DFT results

At the DFT (r2SCAN) level, diffusion of interstitial Ru in NbB2 (No. 191) (remark: not checked against measurements; the ideal crystal is unstable in this method) shows a migration energy in the (001) plane of 3.23 eV, an upper bound on the barrier to 3D long-range migration, E_m of 3.58 eV, a dissolution energy of Ru at the rate-limiting saddle point (reference: bulk ruthenium) of 9.78 eV, a ΔE (true interstitial − most stable form, on a host atom's site) of 3.13 eV and a migration barrier for purely interstitial diffusion, without occupying a host lattice site of 0.11 eV.

According to DFT-PBEsol, interstitial Al in RuAl (Pm-3m) (remark: the same calculation in r2SCAN missed its lab check on diffusion in compounds; its lowest form is Al on Ru's site plus Ru interstitial; a lower path may exist; uses lower magnetic states in which it wasn't relaxed) has a diffusion barrier of 0.27 eV, a diffusion activation energy Q, E_f + E_m, stoichiometric composition at 300 °C of 5.83 eV and an activated-state energy for the defect jump, measured from the unreconstructed structure of 0.27 eV.

At the RPBE on r²SCAN geometries level, Mn migration by the vacancy mechanism in HfN (Fm-3m) (on N's site, paired with a vacancy of N) (remark: not checked against measurements; activation energies built on it missed their lab check) shows a migration energy for three-dimensional diffusion of 2.15 eV and a highest saddle-point energy for solute jumps, relative to the most stable solute–vacancy pair of 1.71 eV.

According to DFT (r2SCAN), diffusion of the Cu self-interstitial along the metastable form of the Σ5 (310)[001] symmetric tilt grain boundary in θ-CuAl2 (remark: not checked against measurements; metastable, as the host can rebuild around the defect; a path might leave an antisite behind) has an E_m along [1-30] of 1.15 eV, a minimum migration barrier over directions, relative to the bulk value of -0.58 eV and a migration barrier in the easiest direction minus the bulk's, plus the segregation energy of -1.85 eV.